DFT results

Er-doped m-HfO$_2$ (P21/c), 6.25 cat% Er, with 1.56% compensating O vacancies, epitaxially strained to the (001) plane of the polar phase at 0% biaxial strain, in its own lowest-energy orientation, single Hf$_{30}$Er$_2$O$_{63}$ SQS / r2SCAN (remark: not checked against measurements) / ΔE relative to the polar Pca2_1 film: -41.6 meV per formula unit
yttrium-doped tetragonal HfO$_2$ (space group P42/nmc) with Y on 6.25% of its cation sites and compensating vacancies on 1.56% of its O sites, epitaxially strained to the (001) plane of the polar phase at +3% biaxial strain, in its own lowest-energy orientation, single Hf$_{30}$Y$_2$O$_{63}$ SQS / PBEsol (remark: the same calculation in r2SCAN+rVV10 missed its lab check; the tetragonal cell is distorted, and is tetragonal only on average) / ΔE relative to the polar Pca2_1 film: -7.5 meV per formula unit
monoclinic (P21/c) Hf0.5Zr0.5O2 with Ga on 12.5% of the cation sites and compensating vacancies on 3.12% of the O sites, clamped to the polar phase's (001) plane at 0% biaxial strain, in its own lowest orientation, one quasi-random Hf14Zr14Ga4O62 cell / HSE06 on r2SCAN+rVV10 geometries (remark: not checked against measurements) / ΔE relative to the polar Pca2_1 film: -44.3 meV per formula unit
yttrium and tantalum co-doped Hf$_{0.5}$Zr$_{0.5}$O$_2$, antipolar orthorhombic phase (Pbca), at 6.25% and 6.25% of cation sites, respectively, epitaxially strained to the (001) plane of the polar phase at -2% biaxial strain, in its own lowest-energy orientation, single Hf$_{14}$Zr$_{14}$Y$_2$Ta$_2$O$_{64}$ SQS / LDA (remark: not checked against measurements) / ΔE relative to the polar Pca2_1 film: -46.1 meV per formula unit
strontium-doped tetragonal Hf$_{0.5}$Zr$_{0.5}$O$_2$ (space group P42/nmc) with Sr on 6.25% of its cation sites and compensating vacancies on 3.12% of its O sites, epitaxially strained to the (001) plane of the polar phase at +2% biaxial strain, in its own lowest-energy orientation, single Hf$_{15}$Zr$_{15}$Sr$_2$O$_{62}$ SQS / r2SCAN (remark: the same calculation in r2SCAN+rVV10 missed its lab check; the tetragonal cell is distorted, and is tetragonal only on average) / ΔE relative to the polar Pca2_1 film: -7.2 meV per formula unit
scandium-doped tetragonal ZrO$_2$ (space group P42/nmc) with Sc on 12.5% of its cation sites and compensating vacancies on 3.12% of its O sites, epitaxially strained to the (001) plane of the polar phase at 0% biaxial strain, in its own lowest-energy orientation, single Zr$_{28}$Sc$_4$O$_{62}$ SQS / r2SCAN+rVV10 (remark: this method missed its lab check) / ΔE relative to the polar Pca2_1 film: -6.9 meV per formula unit
Lu-doped m-Hf$_{0.5}$Zr$_{0.5}$O$_2$ (P21/c), 6.25 cat% Lu, with 1.56% compensating O vacancies, epitaxially strained to the (111) plane of the polar phase at 0% biaxial strain, in its own lowest-energy orientation, single Hf$_{15}$Zr$_{15}$Lu$_2$O$_{63}$ SQS / r2SCAN+rVV10 (remark: not checked against measurements; the monoclinic phase is strongly distorted) / ΔE relative to the polar Pca2_1 film: 42.0 meV per formula unit
Gd-doped polar orthorhombic HfO$_2$ (Pca2₁) with Gd on 6.25% of cation sites and charge-compensating vacancies on 1.56% of O sites, epitaxially strained to the (001) plane of the polar phase at +2% biaxial strain, in its own lowest-energy orientation, single Hf$_{30}$Gd$_2$O$_{63}$ SQS / LDA (remark: not checked against measurements) / ΔE relative to the polar Pca2_1 film: -14.3 meV per formula unit
Mg-doped polar orthorhombic HfO$_2$ (Pca2₁) with Mg on 6.25% of cation sites and charge-compensating vacancies on 3.12% of O sites, epitaxially strained to the (111) plane of the polar phase at 0% biaxial strain, in its own lowest-energy orientation, single Hf$_{30}$Mg$_2$O$_{62}$ SQS / r2SCAN+rVV10 (remark: not checked against measurements) / ΔE relative to the polar Pca2_1 film: 0.0 meV per formula unit
Sn-doped monoclinic ZrO$_2$ (P21/c) with 6.25% of cation sites substituted, epitaxially strained to the (001) plane of the polar phase at 0% biaxial strain, in its own lowest-energy orientation, single Zr$_{30}$Sn$_2$O$_{64}$ SQS / r2SCAN (remark: not checked against measurements) / ΔE relative to the polar Pca2_1 film: -36.4 meV per formula unit
antipolar orthorhombic Pbca Hf$_{0.5}$Zr$_{0.5}$O$_2$ with a barium cation fraction of 3.12% and a compensating oxygen-vacancy concentration of 1.56% of O sites, epitaxially strained to the (001) plane of the polar phase at +2% biaxial strain, in its own lowest-energy orientation, single Zr$_{16}$Hf$_{15}$BaO$_{63}$ SQS / PBEsol (remark: not checked against measurements) / ΔE relative to the polar Pca2_1 film: -27.3 meV per formula unit
tetragonal (P42/nmc) Hf0.5Zr0.5O2, clamped to the polar phase's (011) plane at 0% biaxial strain, in its own lowest orientation, one quasi-random Hf16Zr16O64 cell / LDA (remark: the same calculation in r2SCAN+rVV10 missed its lab check) / ΔE relative to the polar Pca2_1 film: 49.3 meV per formula unit
polar orthorhombic (Pca21) ZrO$_2$ with Ti on 12.5% of the cation sites, epitaxially strained to the (111) plane of the polar phase at -2% biaxial strain, in its own lowest-energy orientation, single Zr$_{28}$Ti$_4$O$_{64}$ SQS / r2SCAN+rVV10 (remark: not checked against measurements) / ΔE relative to the polar Pca2_1 film: -0.4 meV per formula unit
antipolar orthorhombic (Pbca) ZrO2 with Ba on 6.25% of the cation sites and compensating vacancies on 3.12% of the O sites, clamped to the polar phase's (111) plane at +2% biaxial strain, in its own lowest orientation, one quasi-random Zr30Ba2O62 cell / r2SCAN (remark: not checked against measurements; the polar phase is strongly distorted) / ΔE relative to the polar Pca2_1 film: -1.0 meV per formula unit
In-doped m-HfO$_2$ (P21/c), 6.25 cat% In, with 1.56% compensating O vacancies, epitaxially strained to the (001) plane of the polar phase at 0% biaxial strain, in its own lowest-energy orientation, single Hf$_{30}$In$_2$O$_{63}$ SQS / LDA (remark: not checked against measurements) / ΔE relative to the polar Pca2_1 film: -40.9 meV per formula unit
polar orthorhombic (Pca21) HfO2 with Sn on 6.25% of the cation sites, clamped to the polar phase's (111) plane at -2% biaxial strain, in its own lowest orientation, one quasi-random Hf30Sn2O64 cell / HSE06 on r2SCAN+rVV10 geometries (remark: not checked against measurements) / ΔE relative to the polar Pca2_1 film: -0.7 meV per formula unit
tetragonal (P42/nmc) HfO2 with Ca on 6.25% of the cation sites and compensating vacancies on 3.12% of the O sites, clamped to the polar phase's (001) plane at 0% biaxial strain, in its own lowest orientation, one quasi-random Hf30Ca2O62 cell / LDA (remark: the same calculation in r2SCAN+rVV10 missed its lab check; the tetragonal cell is distorted, and is tetragonal only on average) / ΔE relative to the polar Pca2_1 film: -3.1 meV per formula unit
monoclinic (P21/c) ZrO2, clamped to the polar phase's (011) plane at -1% biaxial strain, in its own lowest orientation / r2SCAN (remark: not checked against measurements) / ΔE relative to the polar Pca2_1 film: 1.5 meV per formula unit
Hf$_{0.5}$Zr$_{0.5}$O$_2$ in the antipolar orthorhombic Pbca structure with a non-compensated O vacancy content of 1.56% (per O site), epitaxially strained to the (001) plane of the polar phase at 0% biaxial strain, in its own lowest-energy orientation, single Hf$_{16}$Zr$_{16}$O$_{63}$ SQS / PBEsol (remark: not checked against measurements) / ΔE relative to the polar Pca2_1 film: -15.4 meV per formula unit
strontium-doped tetragonal HfO$_2$ (space group P42/nmc) with Sr on 6.25% of its cation sites and compensating vacancies on 3.12% of its O sites, epitaxially strained to the (111) plane of the polar phase at -2% biaxial strain, in its own lowest-energy orientation, single Hf$_{30}$Sr$_2$O$_{62}$ SQS / LDA (remark: the same calculation in r2SCAN+rVV10 missed its lab check; the tetragonal cell is distorted, and is tetragonal only on average) / ΔE relative to the polar Pca2_1 film: -40.1 meV per formula unit
monoclinic (P21/c) HfO2 with Ti on 12.5% of the cation sites, clamped to the polar phase's (111) plane at 0% biaxial strain, in its own lowest orientation, one quasi-random Hf28Ti4O64 cell / HSE06 on r2SCAN+rVV10 geometries (remark: not checked against measurements; the monoclinic phase is strongly distorted) / ΔE relative to the polar Pca2_1 film: -19.3 meV per formula unit
monoclinic (P21/c) HfO2 with Lu on 6.25% of the cation sites and compensating vacancies on 1.56% of the O sites, clamped to the polar phase's (001) plane at 0% biaxial strain, in its own lowest orientation, one quasi-random Hf30Lu2O63 cell / HSE06 on r2SCAN+rVV10 geometries (remark: not checked against measurements) / ΔE relative to the polar Pca2_1 film: -51.1 meV per formula unit
tetragonal P42/nmc phase of Hf$_{0.5}$Zr$_{0.5}$O$_2$ with 3.12% of the O sublattice left vacant without charge compensation, epitaxially strained to the (111) plane of the polar phase at +2% biaxial strain, in its own lowest-energy orientation, single Hf$_{16}$Zr$_{16}$O$_{62}$ SQS / HSE06 on r2SCAN+rVV10 geometries (remark: the same calculation in r2SCAN+rVV10 missed its lab check; the tetragonal cell is distorted, and is tetragonal only on average) / ΔE relative to the polar Pca2_1 film: 24.3 meV per formula unit
tetragonal (P42/nmc) Hf0.5Zr0.5O2 with Sr on 3.12% of the cation sites and compensating vacancies on 1.56% of the O sites, clamped to the polar phase's (111) plane at -2% biaxial strain, in its own lowest orientation, one quasi-random Zr16Hf15SrO63 cell / r2SCAN (remark: the same calculation in r2SCAN+rVV10 missed its lab check; the tetragonal cell is distorted, and is tetragonal only on average) / ΔE relative to the polar Pca2_1 film: 15.2 meV per formula unit
antipolar orthorhombic Pbca HfO$_2$ with a gadolinium cation fraction of 12.5% and a compensating oxygen-vacancy concentration of 3.12% of O sites, epitaxially strained to the (111) plane of the polar phase at +2% biaxial strain, in its own lowest-energy orientation, single Hf$_{28}$Gd$_4$O$_{62}$ SQS / LDA (remark: not checked against measurements) / ΔE relative to the polar Pca2_1 film: -10.3 meV per formula unit
antipolar orthorhombic Pbca ZrO$_2$ with a lanthanum cation fraction of 6.25% and a compensating oxygen-vacancy concentration of 1.56% of O sites, epitaxially strained to the (111) plane of the polar phase at +1% biaxial strain, in its own lowest-energy orientation, single Zr$_{30}$La$_2$O$_{63}$ SQS / r2SCAN (remark: not checked against measurements) / ΔE relative to the polar Pca2_1 film: -2.3 meV per formula unit
antipolar orthorhombic Pbca ZrO$_2$ with an indium cation fraction of 6.25% and a compensating oxygen-vacancy concentration of 1.56% of O sites, epitaxially strained to the (001) plane of the polar phase at 0% biaxial strain, in its own lowest-energy orientation, single Zr$_{30}$In$_2$O$_{63}$ SQS / HSE06 on r2SCAN+rVV10 geometries (remark: not checked against measurements) / ΔE relative to the polar Pca2_1 film: -3.1 meV per formula unit
antipolar orthorhombic (Pbca) HfO2 with La on 6.25% of the cation sites and compensating vacancies on 1.56% of the O sites, clamped to the polar phase's (001) plane at -2% biaxial strain, in its own lowest orientation, one quasi-random Hf30La2O63 cell / r2SCAN (remark: not checked against measurements) / ΔE relative to the polar Pca2_1 film: -35.0 meV per formula unit
antipolar orthorhombic (Pbca) Hf0.5Zr0.5O2 with Mg on 6.25% of the cation sites and compensating vacancies on 3.12% of the O sites, clamped to the polar phase's (001) plane at -2% biaxial strain, in its own lowest orientation, one quasi-random Hf15Zr15Mg2O62 cell / LDA (remark: not checked against measurements) / ΔE relative to the polar Pca2_1 film: -44.6 meV per formula unit
Sr-doped polar orthorhombic HfO$_2$ (Pca2₁) with Sr on 3.12% of cation sites and charge-compensating vacancies on 1.56% of O sites, epitaxially strained to the (001) plane of the polar phase at +2% biaxial strain, in its own lowest-energy orientation, single Hf$_{31}$SrO$_{63}$ SQS / PBEsol (remark: not checked against measurements) / ΔE relative to the polar Pca2_1 film: -14.8 meV per formula unit
monoclinic (P21/c) HfO2 with N on 3.12% of the anion sites and compensating vacancies on 1.56% of the O sites, clamped to the polar phase's (111) plane at 0% biaxial strain, in its own lowest orientation, Hf32O61N2 cell / HSE06 on r2SCAN+rVV10 geometries (remark: not checked against measurements; the monoclinic phase is strongly distorted) / ΔE relative to the polar Pca2_1 film: 7.1 meV per formula unit
antipolar orthorhombic Pbca Hf$_{0.5}$Zr$_{0.5}$O$_2$ with a barium cation fraction of 6.25% and a compensating oxygen-vacancy concentration of 3.12% of O sites, epitaxially strained to the (111) plane of the polar phase at 0% biaxial strain, in its own lowest-energy orientation, single Hf$_{15}$Zr$_{15}$Ba$_2$O$_{62}$ SQS / r2SCAN (remark: not checked against measurements) / ΔE relative to the polar Pca2_1 film: -22.3 meV per formula unit